Calculated properties

[PET-OMAD-S (machine-learned potential)] D022 Al₃Ti, at 3 GPa: volume = 15.2 Å³ per atom
[DFT (PBEsol)] YGa2 (P6/mmm), +3.6% biaxial strain in the (0001) plane, other dimensions held (remark: without LO-TO splitting): highest zone-center phonon = 235 cm⁻¹
[GW (G0W0@PBE)] brucite MgH₂O₂ (P3̄m1): calculated band gap = 7.47 eV
[DFT (PBEsol)] hexagonal close-packed Mg, at 2 GPa (remark: without LO-TO splitting): highest zone-center phonon = 274 cm⁻¹; vs observed: Mg (hcp, P63/mmc) at ambient pressure: highest zone-centre phonon 7.23 THz, or 241 cm⁻¹ (290 K, Γ3+ mode, from force-constant fit to measured phonon data)
[PET-OMAD-S (machine-learned potential)] tetragonal Ru₃Ta₂Ti (P4/mmm): lowest optical phonon at the zone centre (negative if imaginary) = 79.26 cm⁻¹
[DFT (PBEsol)] ZnO: bulk modulus = 146 GPa; vs observed: bulk modulus 143.6 GPa (ultrasonics)
[PBE+rVV10L] hexagonal NbP (P6̄m2): resistivity times mean free path, ρλ (in the basal plane) = 53.26 10⁻¹⁶ Ω m², resistivity times mean free path, ρλ (along c) = 32.76 10⁻¹⁶ Ω m²
[vdW-DF-C09] tetragonal BAlP₂ (P4̄m2): hole mass (harmonic mean over directions) = 0.322 m_e
[EAM (force field)] monoclinic Al₂CuPt (P2/m) (remark: doubtful: it relaxed to a cell whose proportions differ from the given one's by over 8%): bulk modulus = 144 GPa
[PET-MAD-S 1.6 (machine-learned potential)] tetragonal IrCu₂Nb (P4/mmm): lowest optical phonon at the zone centre (negative if imaginary) = 96.42 cm⁻¹
[optB88-vdW] 3C-SiC (F4̄3m), -2.4% uniaxial strain along [110]: electron effective mass = 0.29 electron masses; vs observed: unstrained SiC (zincblende, F-43m): electron mass 0.31 m_e
[PET-OMat-S (machine-learned potential)] trigonal CuAuInSb (P3m1): elastic constant C44 = 32.29 GPa, Poisson's ratio (Hill average) = 0.371, longitudinal speed of sound in a polycrystal = 3.351 km/s, transverse speed of sound in a polycrystal = 1.518 km/s, elastic Debye temperature = 184.0 K
[r2SCAN+SOC] L12 SnPt₃ (Pm3̄m), +2% biaxial strain in the (001) plane: density of states within about 0.2 eV of the Fermi level = 0.277 states/eV per atom, mean Fermi velocity = 2.912 10⁵ m/s, energy relative to the unstrained cell = 9.241 meV/atom, mean in-plane stress, positive in tension = 4.382 GPa
[DFT (PBE)] AlN, -1.2% uniaxial strain along [1-100]: energy relative to the unstrained cell = 1.675 meV/atom, uniaxial stress, positive in tension = -3.763 GPa
[r2SCAN meta-GGA] L12 Pt₃Lu (Pm3̄m): density of states within about 0.2 eV of the Fermi level = 0.695 states/eV per atom, Drude plasma energy (mean over directions) = 5.049 eV, resistivity times mean free path, ρλ (mean over directions) = 9.990 10⁻¹⁶ Ω m²
[DFT (PBEsol)] tetragonal Ta₂Si (I4/mcm): formation energy = -0.60 eV per atom; vs observed: formation enthalpy -127 kJ/mol (298 K)